Simulation summary

* silicon carbide (SiC) (P3m1, No. 156), strained +1.5% in shear between [11-20] and [0001]: MVS directional harmonic mean hole mass ⟨1/m_h*⟩⁻¹ 0.601 m_0, median of the optical transition energies 8.398 eV; vs expt.: unstrained SiC (phase not stated): hole mass = 1 m_e (mean value)
* SrCu2S2 (I4/mmm, No. 139): PBEsol+D3 Θ_D (elastic) 323.8 K